Simulation summary

DFT (PBE) gives manganese selenide (space group I$\bar{4}$m2, no. 119) (-1.2% isotropic strain within the (110) plane) a magnetization M of 0.00 μB per atom. AM05 predicts that NbSi$_4$Y (space group I4/mmm, no. 139) has an average volume per atom of 18.2 A^3/atom. MACE-MPA-0 (machine-learned potential) predicts that InAl3O6 (space group Cm) (remark: without LO-TO splitting) has a highest-frequency Γ mode without LO–TO splitting of 799 cm-1. DFT (PBEsol) predicts that silver tungstate (space group Fd$\bar{3}$m, no. 227) (lattice fixed to that of Na$_2$WO$_4$) has a ⟨d$_{NN}$⟩ of 1.965 Å and an average Ag-site bond length (6 nearest neighbors) of 2.389 Å. PBE+D3(BJ) gives Sn5ZnO6 (space group Pmm2) (+2% uniaxial strain along [010], other dimensions held) an electron effective mass m* of 0.45 m0. r2SCAN meta-GGA gives ordered SrHf$_{0.5}$Ti$_{0.5}$O$_3$ (space group Amm2, no. 38) (under +4.5% shear between [001] and [100]) a harmonic average of the effective mass of holes over crystal directions of 1.348 m0, a total energy per atom referenced to zero strain of 7.733 meV atom⁻¹ and a shearing stress of 4.196 GPa. PBE+D3 gives wurtzite aluminum arsenide a K$_0$ of 71 GPa. In experiments on AlAs (zincblende, F-43m), the bulk modulus is 77.9 GPa. r2SCAN meta-GGA predicts that HgMnO$_2$ (space group P6$_3$/mmc, no. 194) has a magnetization M of 0.84 μB per atom. MEAM (force field) gives Fe$_7$Mn (space group Cmmm, no. 65) (+1% isotropic strain within the (010) plane) an average volume per atom of 12.0 A^3/atom. spline MEAM (force field) predicts that open-framework Si (Si24) (space group Cmcm) (-0.75% biaxial strain in the (001) plane) has a minimum optical phonon frequency ω$_{min}$ at the Γ point (imaginary modes negative) of 62.58 cm-1. MACE-MPA-0 (machine-learned potential) gives CoAg (space group R-3m) (+0.75% uniaxial strain along [0001]) an average volume per atom of 14.7 A^3/atom. DFT (PBE) gives CuN$_4$Sc$_2$Sn (space group P$\bar{6}$m2, no. 187) an enthalpy of formation of -0.49 eV/atom. PET-OMat-S (machine-learned potential) gives CrO$_2$Pb (space group P4/mmm, no. 123) a K$_0$ of 108 GPa. DFT (PBE) gives lanthanum aluminate (space group I4/mcm, no. 140) (ε_[001] = +3%, uniaxial) a total energy per atom referenced to zero strain of 7.142 meV atom⁻¹ and a uniaxial normal stress (compression negative) of 6.767 GPa. DFT (PBEsol) predicts that LiTe$_2$Y (space group R$\bar{3}$m, no. 166) (remark: without LO-TO splitting) has a highest-frequency Γ mode without LO–TO splitting of 224 cm-1. DFT (PBEsol) predicts that perovskite rubidium manganese fluoride (space group Pm$\bar{3}$m, no. 221) (+2% isotropic strain within the (001) plane) has a largest local magnetic moment (spin contribution) of 4.076 μB, a total energy per atom referenced to zero strain of 4.122 meV atom⁻¹ and an average in-plane normal stress (+ tensile, − compressive) of 2.209 GPa. WC predicts that Fe$_6$NiPt (space group P4/mmm, no. 123) (-2.25% isotropic strain within the (110) plane) has a magnetization M of 2.13 μB per atom. DFT (PBE) predicts that Co$_4$In$_8$Pr (space group I4/mmm, no. 139) has an a-axis lattice constant of 9.442 Å and a lattice parameter c of 5.619 Å. DFT (PBEsol) predicts that GeSi$_3$TaW (space group P4mm, no. 99) has an enthalpy of formation of -0.38 eV/atom. GFN1-xTB (tight binding) gives C$_8$PbSi$_7$ (space group P3m1, no. 156) an average volume per atom of 11.9 A^3/atom. PET-OMat-S (machine-learned potential) gives Fe$_2$NiPt (space group I4/mmm, no. 139) (remark: without LO-TO splitting) a highest-frequency Γ mode without LO–TO splitting of 268 cm-1. PBEsol+SOC predicts that MoC (space group P63/mmc) has a calculated energy band gap of 0.00 eV. In experiments on MoC (phase not stated), the band gap is 0 eV (a metal, no gap). DFT (PBEsol) gives defect chalcopyrite zinc indium telluride an average volume per atom of 32.8 A^3/atom. PBE+D3(BJ) gives S$_3$SeWZr (space group P3m1, no. 156) (lattice fixed to that of WMoS$_3$Se) a D(E) averaged from about 0.4 eV below to about 0.4 eV above E$_F$ of 0.358 states/eV per atom.